Computed values

Crystal & Symmetry & System & Functional & Remark & m$_{e}$* [m_e] \\
\hline
ordered PbSe$_{0.8}$Te$_{0.2}$ & R3m, no. 160 & - & HSE06 hybrid DFT & - & 0.39 \\
Ca$_{5}$Bi$_{2}$O$_{2}$ & P4/mmm, no. 123 & - & WC & - & 0.15 \\
Cd₄SSeTe₂ & P4̄2m, #111 & - & DFT (PBEsol) & - & 0.05 \\
SrSeS & Cmcm, no. 63 & - & rev-vdW-DF2 & doubtful: two programs disagree under rev-vdW-DF2 & 0.44 \\
NaLuPoTe & R-3m, no. 166 & (2,2) superlattice & DFT (PBEsol) & - & 0.42 \\
MgCdHg$_{2}$Se$_{4}$ & I-42m, no. 121 & - & GLLB-SC & - & 0.08 \\
Mg$_{2}$Ge$_{4}$Te$_{3}$Se$_{3}$ & Cm, no. 8 & - & DFT (PBEsol) & doubtful & 0.19 \\
Au$_{3}$NbS$_{3}$Te & R3m, no. 160 & - & DFT-LDA & - & 0.28 \\